First-principles data

Task: estimate the rev-vdW-DF2 result for the reaction Mo(CH2CHCH2)Cp(CO)2* + O* → Mo(CH2CHCH2)(CO)2* + cyclo[CH(O)CHCHCHCH]* on Mo(110) precovered with 9.1 O per nm² (supercell area of 1.75 nm²) (remark: this method missed its lab check on clean surfaces' barriers; the layer rearranges into a higher form than its reference, and a lower one may exist; the clean surface's value is doubtful; the barrier may be too low, as DFT didn't follow the whole path; only an estimate, as no saddle converged; the clean surface's cell may differ in width; it binds differently on the clean surface).
Answer: energy of the transition state less that on the clean surface, both relative to the gas 2.45 eV

Q: What does optB88-vdW//rev-vdW-DF2 give for the reaction AlH3(N(CH3)3)* → AlH2(N(CH3)3)* + H* on Ru(0001) precovered with 1.3 hfac per nm² (1.59 nm² cell, hfac: hexafluoroacetylacetonate) (remark: the same calculation in rev-vdW-DF2 missed its lab check on clean surfaces' barriers; the clean surface's value is doubtful; the clean surface's cell may differ in width)?
A: The energy of the transition state less that on the clean surface, both relative to the gas is -0.59 eV.

Task: estimate the RPBE//rev-vdW-DF2 result for the reaction Ir(Me-amd)(CO)2* + O* → Ir(CH3NC(CH3)NCH2)(CO)2* + OH* on Ir(111) precovered with 7.4 O per nm² (1.61 nm² cell, Me-amd: N,N'-dimethylacetamidinate) (remark: the clean surface's cell may differ in width).
Answer: energy of the transition state less that on the clean surface, both relative to the gas 1.95 eV